Simulation summary

CsCl-type RbBr (space group Pm-3m), (110) surface, 14.4 Å film by DFT (PBEsol) -> IP 5.26 eV
rhombohedral MgS$_{2}$ (space group R$\bar{3}$m), (11$\bar{2}$0) surface, 7.9 Å thick by DFT (PBEsol) -> IP 5.22 eV
Mg2AsI (space group R3m), (11-20) surface, 6.7 Å film by HSE06@PBE -> IP 5.38 eV
orthorhombic Sc$_{2}$AlN$_{3}$ (space group Immm), (001) surface, 18.5 Å thick by DFT (PBE) -> IP 3.35 eV
LiBiSeTe (space group Pmn21), (100) surface, 6.7 Å film by HSE06@PBE -> IP 5.18 eV
trigonal K$_{2}$Pb$_{2}$Si$_{2}$O$_{7}$ (space group P$\bar{3}$), (10$\bar{1}$0) surface, 14.9 Å thick by HSE06+D3(BJ) -> IP 5.54 eV
tetragonal Ti$_{2}$CO$_{2}$ (space group I$\bar{4}$m2), atomically thin sheet, 1 monolayer by DFT (LDA) -> IP 7.10 eV
rhombohedral InAlAsBi (space group R3m), (11$\bar{2}$0) surface, 20.1 Å thick by HSEsol -> IP 4.83 eV
ferroelectric LiTaO3 (space group R3c), (11-20) surface, 10.4 Å film by DFT (PBE) -> IP 6.64 eV
YScInN3 (space group Imm2), (010) surface, 7.1 Å film by DFT (PBEsol) -> IP 3.79 eV
orthorhombic BaSiN$_{2}$ (space group Cmce), (001) surface, 11.3 Å thick by HSE06@PBE -> IP 4.06 eV
skippenite (Bi$_{2}$Se$_{2}$Te), atomically thin sheet, 1 monolayer by HSE06@PBE -> IP 6.20 eV
YNbO4 (space group P2/c), (001) surface, 5.3 Å film by SCAN -> IP 7.58 eV
rock-salt zinc monoxide (space group Fm$\bar{3}$m), (001) surface, 8.5 Å thick by PBEsol+D3(BJ) -> IP 4.87 eV; vs experiment: ZnO (P63mc): ionisation energy 8 eV (approximate)
rhombohedral ordered Ga$_{0.6}$Al$_{0.4}$P$_{0.6}$As$_{0.4}$ (space group R3m), (11$\bar{2}$0) surface, 7.8 Å thick by DFT (LDA) -> IP 5.51 eV
ordered TaAs$_{0.5}$P$_{0.5}$, (11$\bar{2}$0)-oriented film, around 10 angstroms thick, outermost arsenic swapped out for bismuth by hybrid DFT (HSE06) (remark: doubtful: the step to a band edge, which was taken from another method's bands, may not hold here) -> IP 4.18 eV
orthorhombic Si$_{2}$CN$_{4}$ (space group Aea2), (100) surface, 8.3 Å thick by DFT (PBE) -> IP 6.51 eV
monoclinic ordered GaTe$_{0.5}$Se$_{0.25}$S$_{0.25}$ (space group Pm), atomically thin sheet, 2-layer by PBE+D3(BJ) (remark: doubtful) -> IP 5.27 eV
tetragonal WSiO$_{4}$ (space group I4$_{1}$md), (110) surface, 6.5 Å thick by DFT (PBEsol) -> IP 4.75 eV
tetragonal strontium magnesium tungstate, (100) surface, 11.1 Å thick by DFT (PBEsol) -> IP 5.47 eV
Bi2SSeTe, ultrathin sheet by DFT (LDA) (remark: doubtful) -> IP 6.08 eV
orthorhombic CdAs (space group Pbca), (001) surface, 4.1 Å thick by HSE06@PBE -> IP 4.98 eV
tetragonal In$_{2}$GaAs$_{3}$ (space group I$\bar{4}$m2), (100) surface, 8.4 Å thick by DFT (PBEsol) -> IP 4.87 eV
Cd2SeTe (space group P3m1), (11-20) surface, 13.3 Å film by DFT (PBE) -> IP 5.36 eV